[r2SCAN] wurtzite GaN, complex of a vacancy on the nitrogen sublattice and hydrogen in an interstitial position, net charge +2 e (remark: such values missed their lab check; the H fills the vacancy): initial-state N 1s core-level shift (CLS) in binding energy vs. pristine bulk, mean over 3 atoms 3.1 Å from the defect centre = 0.95 eV, nitrogen 1s initial-state chemical shift in binding energy, referenced to the perfect lattice and averaged over the 6 atoms in the lower-valued of 2 distinct sets lying 3.2 Å from the centre of the defect = 0.96 eV, average initial-state N 1s core-level shift (CLS, binding-energy scale) from pristine bulk for 2 atoms in the shell 3.2 Å from the defect center, higher in value of the shell's 2 environments = 1.01 eV, initial-state N 1s core-level binding energy shift relative to the pristine crystal for an atom 3.3 Å from the defect center = 1.01 eV